First-principles data

Compound; Space group; System; Method; Result
WV₂IrO₈; Imm2; (100) slab, 9.8-Å-thick slab; DFT-HSE06; total magnetic moment per atom 0.2 Bohr magnetons per atom
YRu2GeP; I4mm; Cu substituting for Ru, 1 in 10; DFT-PBEsol; density of states N(E) averaged over approximately E_F ± 0.4 eV 0.444 states/eV per atom
Sn₂Si₅; C2/m; P dopant on a Si site (site 2 of 5), 1 out of 30; DFT-r2SCAN; energy of substitution 0.5 eV
Sn₅Ge₇; P3; As dopant on a Ge site (next to 4 Sn), 1 out of 21; DFT-r2SCAN; "length of lattice vector a 7.396 angstrom; unit-cell edge length c 7.056 angstrom; ⟨d⟩ from the doped site to its 4 NNs 2.666 angstrom; volume change per atom 0.337 %"